a bilayer of α-In2Se3-type In2S3 (fourfold side down) on α-In2Se3-type In2S3 (fourfold side up) sliding from AcBbA BcCaB to AcBbA CaAbC stacking, under a vertical pressure of 1 GPa, sites lettered from the bottom, anions in capitals by r²SCAN+rVV10 (remark: not checked against measurements; a layer's own planes slip at some shifts, so it may keep its form only by symmetry) => γDW (shear, Frenkel-Kontorova) 0.870 eV/nm, tensile domain-wall energy per unit length in the FK model 1.558 eV/nm, domain wall (DW) width (tensile type, Frenkel-Kontorova estimate) 5.32 nm